Calculated properties

compound  space group  case  method  remark  magnetic moment [Bohr magnetons per atom]
BaMnSb2  P4/nmm  -  EV93  -  0.00
VCo6Ge  P4/mmm  -1.5% biaxial strain in the (001) plane, other dimensions held  r²SCAN  doubtful  0.68
V2Ti2O7  Fd-3m  -  PBEsol+SOC  -  0.36
MnCu3Te2Se2  Cmm2  -  vdW-DF-cx  -  0.25
NbMo2Se4Te2  P-6m2  -  HSE12  -  0.09
Fe3Co4Mn3  P3m1  keeping the Fe3Co4Pd3 lattice  r²SCAN  -  2.69
ordered MnSe0.2Te0.8  I-4m2  spin-polarized, FM  mBEEF  -  2.50
NpOSe  P4/nmm  uniaxial strain ε = +1.6% along [100]  HSE06  doubtful: the cells may be in different spin or electronic states, so their differences needn't come from the stated change  1.00
TlFeF6  R-3  -  HSE06  -  0.62
CdCo2AsP  I4mm  -  r²SCAN  -  0.25
Fe2Pd3Au  P4/mmm  spin-polarized, FM  r²SCAN  -  1.21
K2FeRuO6  R3m  -  OFR2  -  0.16
NiCo2  Fd-3m  keeping the RhCo2 lattice  PBEsol+SOC  -  1.37
Ru5Co3PtNi  P4mm  keeping the Fe5Co3PtNi lattice  LDA  -  0.29
CsCo2Se2  I4/mmm  -  HSE06  -  0.99
CsOsF6  R-3m  uniaxial strain ε = -0.5% along [1-100]  OFR2  -  0.38